Calculated properties

We ran PBEsol0 on ordered Ga0.5Al0.5N (P3m1, trigonal) and found that its theoretical lowest direct bandgap is 4.795 eV.
We ran DFT-PBE on ordered InGa0.5Al0.5O3 (R3, rhombohedral) and found that its theoretical lowest direct bandgap is 1.972 eV.
We ran DFT-PBE on the lead bismuth niobium oxide Pb2BiNbO6 (Amm2, orthorhombic) (-1% axial strain in the [001] direction) and found that its theoretical lowest direct bandgap is 1.980 eV.
We ran HSE06@PBE on the cesium gold indium chloride Cs2AuInCl6 (Pmn2_1, orthorhombic) (under an applied pressure of 8 GPa) and found that its theoretical lowest direct bandgap is 2.419 eV.